Simulation summary

compound  symmetry  theory  result
Mn2Ga2Sn  C2/m  DFT (r2SCAN)  C46 -3.0 GPa
Sc5Rh4Ir  P4/mmm  DFT (r2SCAN)  bulk modulus K 157 GPa
HfTi3Se  Pnma  DFT (r2SCAN)  main component Vzz of the EFG tensor at Hf 11.8 ×10²¹ V/m²; quadrupole asymmetry parameter for hafnium 0.40; magnitude of e²qQ/h at the Hf site 964 MHz; highest pure quadrupole resonance frequency of hafnium 203 MHz; main component Vzz of the EFG tensor at Se 4.48 ×10²¹ V/m²; quadrupole asymmetry parameter for selenium 0.60
KLiNpF6  P-31c  hybrid DFT (HSE06)  calculated direct gap Eg^dir 4.21 eV
Rb2BePo2  Ibam  r2SCAN+rVV10 shifted to the HSE06 gap  long-wavelength limit of the optical refractive index n∞ 2.31; high-frequency dielectric constant 5.32; RI at 589 nm 2.53; long-wavelength birefringence 0.126; refractive-index anisotropy at 589 nm 0.148; direct absorption onset at α = 1 μm⁻¹ 2.45 eV
LaSbS2Br2  P2_1/c  r2SCAN+rVV10  rigidity modulus 14.7 GPa; Young's modulus of elasticity 37.2 GPa; Poisson's ratio ν 0.26; density ρ 4.75 g cm⁻³; incompressibility K 23.8 GPa; universal anisotropy factor AU 0.74
hexagonal Rb2MnF6  -  hybrid DFT (HSE06)  calculated direct gap Eg^dir 5.78 eV
Li2NiP2S6  P312  DFT (r2SCAN)  Néel temperature 20 K; TMF 24 K; θCW 6.4 K; width of the magnon spectrum 8.3 meV; maximum spin-wave velocity 2.4 km/s